Computed values

Crystal  Symmetry  Case  Method  Photon energy of the A-band absorption of divalent lead [eV]
KBaScGe₂O₇  Cc, No. 9  ion: Pb2+  r²SCAN with spin-orbit coupling, ΔSCF scaled to measurement  4.85